Simulation summary

r2SCAN+D3(BJ)-ATM gives ordered LaOBr₀.₅I₀.₅ (P4mm) a volume of 24 Å³ per atom.

DFT-PBEsol gives Pb₃SnTe₄ (P4/mmm) a volume of 33 Å³ per atom.

DFT-r2SCAN predicts that VFeF₆ (R-3) (biaxially strained by -1% in the (0001) plane) has a volume of 12 Å³ per atom.

PET-OMAD-S (machine-learned potential) predicts that ordered In₀.₅Ga₀.₅P (P-4m2) (3/3 SL) has a volume of 23 Å³ per atom.

DFT-r2SCAN gives KNa₂SbSeS₃ (Cm) a volume of 27 Å³ per atom.

DFT-r2SCAN predicts that ordered Ga₀.₅Al₀.₅P (P-4m2) has a volume of 20 Å³ per atom.

DFT-HSE06 gives B₇P₂As₃Sb₂ (R3m) a volume of 14 Å³ per atom.

r2SCAN-L predicts that HfTaCoNi (Amm2) has a volume of 15 Å³ per atom.

DFT-r2SCAN predicts that TiCrRu₆ (P4/mmm) has a volume of 14 Å³ per atom.

DFT-r2SCAN predicts that Al3N2As (P3m1) has a volume of 14 Å³ per atom.

DFT-PBEsol gives Ag₅InSb (P4/mmm) a volume of 20 Å³ per atom.

DFT-r2SCAN predicts that ordered CdS₀.₂₅Se₀.₇₅ (Pm) (biaxially strained by +0.8% in the (001) plane) has a volume of 28 Å³ per atom.